r²SCAN+rVV10 predicts that Mg2Fe2Se5 [C2] has an average volume per atom of 24.1 Å³ per atom.
DFT (r2SCAN) gives ZrCo3Ge3 [C2/m] an average volume per atom of 13.6 Å³ per atom.
r²SCAN+rVV10 gives InSnBSe5 [R3m] an average volume per atom of 23.6 Å³ per atom.
DFT (r2SCAN) predicts that BC3N [P3m1] has an average volume per atom of 9.5 Å³ per atom.
DFT (r2SCAN) predicts that MnFe [Imma] has an average volume per atom of 13.1 Å³ per atom.
r²SCAN+rVV10 gives TbSn3Bi5 [P4/nmm] an average volume per atom of 31.2 Å³ per atom.
r²SCAN+rVV10 predicts that ZnGa(CN2)N [P3m1] has an average volume per atom of 11.6 Å³ per atom.
DFT (r2SCAN) predicts that VWCr2 [F-43m] has an average volume per atom of 13.4 Å³ per atom.